Simulation summary

At the PBEsol level, Y<sub>Ge</sub> in diamond-cubic germanium (net charge -1, off-centre Y in the optimised geometry) (remark: from a small supercell, whose images affect the defect strongly; the host's gap nearly or wholly closes in this functional; rough, as an atom is too loosely held to be harmonic; rough, as it relaxed to another structure than r2SCAN's; that move may be an artifact of one k-point; rough, as its distortion may be an artifact of one k-point) shows a stretching force constant between Y and Ge (the nearest Ge among the neighbors of Y and of its starting site) of 5.2 eV/Å², a stretching force constant between Y and Ge (the 2nd nearest Ge among the neighbors of Y and of its starting site) of 5.0 eV/Å², a stretching force constant between Y and Ge (the 3rd nearest Ge among the neighbors of Y and of its starting site) of 3.0 eV/Å², a stretching force constant between Y and Ge (the 4th nearest Ge among the neighbors of Y and of its starting site) of 3.6 eV/Å², a stretching force constant between Y and Ge (the 5th nearest Ge among the neighbors of Y and of its starting site) of 1.9 eV/Å² and a stretching force constant between Y and Ge (the 6th nearest Ge among the neighbors of Y and of its starting site) of 0.8 eV/Å².